Calculated properties

Within r2SCAN, a mercury substitutional on indium (HgIn) in In₄AlAs₅ (I4̄, tetragonal) (1 in 16) is found to have a substitution energy of 1.58 eV.
The (110) face of TiV₃ (Cmcm, orthorhombic) (9.9 Å film) was studied in HSE06, where its WF equals 3.41 eV.
TiSi3O8 (P3m1) was studied in r2SCAN (remark: doubtful: the cell and its end members may not have kept one structure), where its ΔE_mix vs. P63/mmc SiO₂ and P63/mmc TiO₂ equals 27.58 meV/atom.
Within r2SCAN, Ga substituting for Ge in Sr3HfGe2O9 (P-3m1) (1 in 6) (remark: doubtful) is found to have a total spin moment per cell of 0.993 μB.
A neutral indium-on-aluminum antisite (InAl) in Li₂InAlSe₄ (I4̄2m, tetragonal) (40-atom cell) was studied in r2SCAN, where its theoretical max. energy gap near EF equals 2.048 eV and its theoretical occupied-unoccupied gap equals 2.048 eV.
Mo substituting for Cr (site 2 of 2) in Cr3C2 (Cmcm) (1 in 18) was studied in PET-OMat-S (machine-learned potential), where its substitution energy equals 0.25 eV.
Within r2SCAN, Sn substituting for Bi in BiInMn2O6 (R3) (1 in 4) is found to have a length of lattice vector a of 5.398 Å, a unit-cell parameter c of 13.99 Å, an average bond length at the dopant site (6 nearest neighbors) of 2.121 Å and a change in average atomic volume of 0.195 %.
Within MACE-MPA-0 (machine-learned potential), NiPdCuSn (F-43m) is found to have a mean atomic volume of 14.6 Å3/atom.